{"compound": "α-Sn", "space_group": "Fd-3m", "method": "PBEsol+D3(BJ)", "DOS near EF (about ±0.2 eV) [states/eV per atom]": 0.049}
{"compound": "PbSi4C3Ge2", "space_group": "P3m1", "method": "rVV10", "DOS near EF (about ±0.2 eV) [states/eV per atom]": 0.169}
{"compound": "intermetallic Fe2Ni", "space_group": "P-3m1", "system": "ε_biax = -2.4% in the (0001) plane", "method": "LDA", "DOS near EF (about ±0.2 eV) [states/eV per atom]": 1.227, "average band velocity magnitude at EF [10⁵ m/s]": 2.682, "spin polarization near the Fermi level [%]": -73.22, "highest spin moment of any atom [μ_B]": 2.615}
{"compound": "intermetallic AgIn4", "space_group": "I4/mmm", "method": "LDA", "DOS near EF (about ±0.2 eV) [states/eV per atom]": 0.414}
{"compound": "intermetallic KHg2", "space_group": "Imma", "system": "+2.4% strain applied along the [100] axis", "method": "PBEsol", "DOS near EF (about ±0.2 eV) [states/eV per atom]": 0.533}
{"compound": "ruthenium arsenide RuAs", "space_group": "P63mc", "method": "PBEsol", "DOS near EF (about ±0.2 eV) [states/eV per atom]": 0.568, "average band velocity magnitude at EF [10⁵ m/s]": 5.077, "relative total energy (Pnma phase taken as zero) [meV atom⁻¹]": 578.0}
{"compound": "PdPt3SiGe3", "space_group": "Pm", "system": "on the lattice of PdNi3SiGe3", "method": "PBEsol", "DOS near EF (about ±0.2 eV) [states/eV per atom]": 0.207}
{"compound": "copper magnesium arsenide CuMg4As3", "space_group": "P-6m2", "system": "under an applied pressure of 4 GPa", "method": "r2SCAN", "DOS near EF (about ±0.2 eV) [states/eV per atom]": 0.203}
{"compound": "intermetallic NbMo2", "space_group": "P-3m1", "system": "ε_biax = +2.4% in the (0001) plane", "method": "PBEsol+SOC", "DOS near EF (about ±0.2 eV) [states/eV per atom]": 0.574}
{"compound": "orthorhombic PtSi", "space_group": "Pnma", "system": "+3% biaxial strain in the (100) plane, other dimensions held", "method": "PBEsol", "DOS near EF (about ±0.2 eV) [states/eV per atom]": 0.252, "strain energy [meV atom⁻¹]": 33.90, "⟨σ∥⟩ (tension positive) [GPa]": 11.26}
{"compound": "rhenium boride Re3B", "space_group": "Cmcm", "method": "PBEsol", "DOS near EF (about ±0.2 eV) [states/eV per atom]": 0.569}
{"compound": "L12 VRh3", "system": "+0.8% strain applied along the [001] axis", "method": "PBE", "DOS near EF (about ±0.2 eV) [states/eV per atom]": 0.602, "average band velocity magnitude at EF [10⁵ m/s]": 4.796}
{"compound": "titanium silicide TiSi", "space_group": "Cmmm", "system": "ε_biax = +1.5% in the (001) plane", "method": "LAK", "DOS near EF (about ±0.2 eV) [states/eV per atom]": 0.546, "strain energy [meV atom⁻¹]": 4.021, "⟨σ∥⟩ (tension positive) [GPa]": 3.080}
{"compound": "intermetallic TiNbCo6", "space_group": "P4/mmm", "system": "ε_biax = -0.75% in the (001) plane", "method": "r2SCAN", "DOS near EF (about ±0.2 eV) [states/eV per atom]": 0.790, "strain energy [meV atom⁻¹]": 1.650, "⟨σ∥⟩ (tension positive) [GPa]": -2.849}
{"compound": "intermetallic ReMn5Pt2", "space_group": "Amm2", "system": "-0.8% strain applied along the [001] axis", "method": "SCAN", "remark": "doubtful", "DOS near EF (about ±0.2 eV) [states/eV per atom]": 0.457}
{"compound": "LaPdSb2", "space_group": "P4/nmm", "system": "on the lattice of LaAgSb2", "method": "PBEsol", "DOS near EF (about ±0.2 eV) [states/eV per atom]": 0.797}